| crystal | symmetry | case | method | remark | total magnetic moment per atom [μB per atom] |
|---|---|---|---|---|---|
| MnPd$_4$Zn$_3$ | Pmmm | - | LDA | - | 0.56 |
| Fe2Bi3SbF16 | Cm | - | HSE06 | - | 0.36 |
| Co$_4$Ni | Immm | (001) slab, 18.3 Å thick | HSE06 | - | 1.69 |
| MnSe | P6$_3$/mmc | (11$\bar{2}$0) slab, 9.4 Å thick | r2SCAN | not the ground state | 2.27 |
| Y$_6$MnAs$_2$ | P$\bar{6}$2m | - | HSE06 | - | 0.17 |
| LiMn$_3$Pt$_4$Sn$_4$ | P$\bar{4}$3m | - | r²SCAN+rVV10 | - | 1.00 |
| EuCoO$_3$ | Pnma | (100) slab, 10.6 Å thick | r2SCAN | - | 1.80 |
| CuSO4 | P21/m | sheet, 2 layers | rVV10 | not the ground state | 0.17 |
| FePtCu$_2$ | P4mm | (110) slab, 7.6 Å thick | r2SCAN | - | 0.86 |
| Pt$_7$Ni$_2$ | - | (11$\bar{2}$0) surface slab, ~7 Å thick ({211} of the parent cubic lattice) | HSE06 | - | 0.52 |
| CoPt | P$\bar{3}$m1 | (10$\bar{1}$0) slab, 4.6 Å thick | HSE06 | doubtful: the cells may differ in a second way, such as a distortion that only some of them made, so their differences needn't come from the stated change | 1.25 |
| NaNiO$_2$ | Pmmn | (010) slab, 6.8 Å thick | r2SCAN | - | 0.25 |
| CaCoSb2 | - | (101) film, about 8 Å thick (on the ordered crystal's own axes), with Bi for the outermost Sb | TASK | - | 0.43 |
| Ni$_4$Pt$_4$Cu | I4/mmm | - | LDA | - | 0.34 |
| MnCr$_2$TaO$_8$ | - | (010) surface slab, approximately 10 Å thick, indexed in the ordered unit cell, with Se on the outermost O sites | HSE06 | - | 0.72 |
| Mo2CoNi | I4/mmm | (100) surface, 3.7 Å film | PBEsol+SOC | - | 0.00 |
| CoPd2 | Immm | (001) surface, 12.1 Å film | BLYP | - | 0.89 |
| LiTl$_2$TiCl$_6$ | P$\bar{3}$m1 | (10$\bar{1}$0) slab, 17.8 Å thick | MS-PBEl | - | 0.10 |
| MnSn4Te5 | I4 | (110) surface, 6.9 Å film | EV93 | not the ground state | 0.50 |
| FeCo$_5$Ga$_4$ | P4/mmm | - | PBEsol | - | 0.54 |
| hexagonal TbH3O3 | P63/m | (0001) surface, 7.0 Å film | r2SCAN | - | 0.86 |
| FeRh$_4$ | I4/mmm | (001) slab, 9.2 Å thick | PBEsol | not the ground state | 0.45 |
| FeCoPt$_2$ | Cm | (010) slab, 4.0 Å thick | vdW-DF-cx | - | 1.49 |
| ThCrS$_3$ | Pnma | (001) slab, 8.8 Å thick | r2SCAN | not the ground state | 0.80 |
| IrCo$_8$ | I4/mmm | - | PBEsol | - | 1.47 |
| KFeCl$_4$ | P2$_1$/c | - | HSEsol | - | 0.83 |
| Ti$_3$Pd$_4$In$_2$ | P$\bar{3}$m1 | (10$\bar{1}$0) slab, 7.7 Å thick | r²SCAN+D3(BJ) | - | 0.21 |
| Co21Ni2Pt | Immm | - | PBEsol | - | 1.49 |
| CoPt$_2$Ni | P4/mmm | (110) slab, 7.5 Å thick | PBEsol | - | 0.80 |
| orthorhombic LuFeO$_3$ | - | (001) slab, 10.1 Å thick | optPBE-vdW | - | 0.72 |
| Fe$_2$CoAuN | P4/mmm | - | OFR2 | - | 1.28 |
| WRu$_2$Si | - | (110) surface slab, approximately 8 Å thick, indexed in the ordered unit cell, with Fe on the outermost Ru sites | PBEsol | - | 0.34 |